{"formula": "BiSb5Se9", "sg": "P31m", "xc": "BLYP+D3", "remark": "doubtful: it includes the strain energy of another functional's geometry", "ΔH_mix relative to Bi2Se3 (P-3m1) and Sb2Se3 (P-3m1) [meV atom⁻¹]": 0.290}